{"formula": "polar orthorhombic (Pca21) Hf0.5Zr0.5O2 with Y on 6.25% of the cation sites and compensating vacancies on 1.56% of the O sites", "case": "clamped to the polar phase's (111) plane at -2% biaxial strain, in its own lowest orientation, one quasi-random Hf15Zr15Y2O63 cell", "xc": "r²SCAN+rVV10", "volume per cation site [Å³]": 33.16, "mean in-plane stress (positive if tensile) [GPa]": -7.8}
{"formula": "a shorted capacitor of wurtzite Al0.67Sc0.33N (0001) between Al(111) electrodes", "case": "8 cation planes thick, ordered alloy with zigzag chains of the rarer cation, fcc Al strained to fit the film, abrupt single-domain model, with 1/3 O added for each outermost cation at its top interface, polarized away from the top interface", "xc": "TASK on r²SCAN+rVV10 geometries", "remark": "the same calculation in HSE06 missed its lab check; an electrode reconstructed", "electron barrier (interface that the polarization points away from) [eV]": 2.43, "electron barrier (interface that the polarization points toward) [eV]": 1.43, "hole barrier (interface that the polarization points away from) [eV]": 1.27, "hole barrier (interface that the polarization points toward) [eV]": 2.27}
{"formula": "gaseous SiF3(OPh)", "case": "name: trifluoro(phenoxy)silane", "xc": "ωB97M-V//ωB97X-D3(BJ)", "change in the cation's energy on relaxing from the neutral's geometry [eV]": -0.38}
{"formula": "θ-CuAl₂ symmetric tilt grain boundary (101)[010] with substitutional Ru on Cu sites", "case": "solute coverage of 1.08 nm⁻²", "xc": "PBEsol", "remark": "not checked against measurements; a lower structure of the clean boundary exists", "segregation energy from the same sort of site in bulk CuAl2 (negative if bound) (most stable site) [eV]": -0.25}
{"formula": "Ru(0001) (clean surface)", "case": "surface Ru atom (bonded to 9 Ru, and to N of the adsorbate; 0.1 Å above the adsorbate-free surface's top heavy atom) beside intact adsorbed BuNH2, at a coverage of 0.99/nm²", "xc": "RPBE ΔSCF on r²SCAN+rVV10 geometries", "remark": "its lab check passed, but had no case like this", "core-level Ru 3d5/2 binding energy (from the Fermi level, calibrated to one measured line) [eV]": 279.83, "core-level Ru 3d5/2 binding-energy shift (relative to the substrate's own line) [eV]": -0.16}
{"formula": "Al+Ta co-substituted HfO₂ with the tetragonal P42/nmc structure (cation-site fractions: 6.25% Al, 6.25% Ta)", "case": "film constrained in plane to the (001) net of the polar phase, biaxially strained by 0%, own lowest-energy orientation, alloy modeled by one Hf₂₈Al₂Ta₂O₆₄ SQS", "xc": "LDA", "remark": "the same calculation in r2SCAN+rVV10 missed its lab check; the tetragonal cell is distorted, and is tetragonal only on average", "mean static permittivity (at fixed strain)": 26.7, "static permittivity normal to the film (at fixed strain, with its fourfold axis in the film's plane)": 34.6, "lowest principal static permittivity (at fixed strain)": 17.0, "middle principal static permittivity (at fixed strain)": 28.3, "highest principal static permittivity (at fixed strain)": 34.6}
{"formula": "amorphous InGaZnO4 with 6.9 OH per nm²", "case": "reaction O-Ta(NtBu)(NEt2)2* + H2O → O-Ta(NtBu)(NEt2)(OH)* + HNEt2 (co-reactant's ligand exchange; following O-H* + Ta(NtBu)(NEt2)3 → O-Ta(NtBu)(NEt2)2* + HNEt2; the grafted Ta is bonded to two O of the surface), 1.16 nm² cell", "xc": "transition-state theory on RPBE//r²SCAN+rVV10", "remark": "r2SCAN+rVV10 missed its lab check on barriers; a higher saddle may lie on the way; one patch of a glass that a learned potential made; the reference surface relaxed to a lower form", "log10 of the rate of crossing the barrier in s⁻¹ (from the gas at 1 Torr, per free site, 200 °C)": -2.6, "log10 of the rate of crossing the barrier in s⁻¹ (from the gas at 1 Torr, per free site, 300 °C)": -1.8, "log10 of the rate of crossing the barrier in s⁻¹ (from the gas at 1 Torr, per free site, 400 °C)": -1.2, "log10 of the rate constant of crossing the barrier in s⁻¹ (from the adsorbed state, 100 °C)": 3.8, "log10 of the rate constant of crossing the barrier in s⁻¹ (from the adsorbed state, 200 °C)": 5.7, "log10 of the rate constant of crossing the barrier in s⁻¹ (from the adsorbed state, 300 °C)": 6.9}
{"formula": "bare Mo(110) slab", "case": "reaction Ru(tmm)(CO)3 → C7H5O3Ru* + H* (by C-H scission; Ru(tmm)(CO)3 = tricarbonyl(trimethylenemethane)ruthenium) at a full inhibitor layer of acetic acid (bound by AcOH → C2H3O* + O* + ½ H2; 3.9 per nm²), in-plane cell area 1.54 nm²", "xc": "rev-vdW-DF2//r²SCAN+rVV10", "remark": "not checked against measurements; the inhibitors move aside, over an unknown barrier", "reaction energy (from the separated reactants to the adsorbed products) [eV]": 0.01}
{"formula": "hydroxylated α-Al2O3(0001), with 15.3 bridging OH per nm²", "case": "C atom (in C2F3O2; bonded to 2 O and C) of the adsorbed product of the step OH* + CF3COOH → O2CCF3* + H2O, coverage 0.73 per nm²", "xc": "r²SCAN on r²SCAN+rVV10 geometries", "remark": "the product may have lower forms", "Bader charge of C (ground state) [e]": 1.79}
{"formula": "6-atom Rh cluster on the bare m-HfO₂(-111) surface", "case": "most stable flat-lying geometry", "xc": "r²SCAN+rVV10", "shortest Rh-Rh distance within the cluster [Å]": 2.45, "shortest distance to a surface O atom [Å]": 2.02, "net Bader charge on the cluster [e]": 0.11, "net Hirshfeld spin moment on the cluster [μB]": 5.9, "adhesion energy against the free cluster frozen in this shape (positive if bound) [eV]": 8.03}
{"formula": "dimerized Si(100)-(2×1) surface saturated with one Cl atom per dimer atom", "case": "reaction Si2H6 → SiH2(SiH3)* + H* (opening one of the surface's Si-Si bonds), in-plane cell area 1.18 nm²", "xc": "optB88-vdW//r²SCAN+rVV10", "remark": "r2SCAN+rVV10 missed its lab check on barriers; a higher saddle may lie on the way", "transition-state energy (relative to the separated reactants) [eV]": 1.79}
{"formula": "a vacancy of Cl in free-standing monolayer BiOCl", "xc": "r²SCAN+rVV10", "most stable charge with Fermi level in mid gap [e]": 1}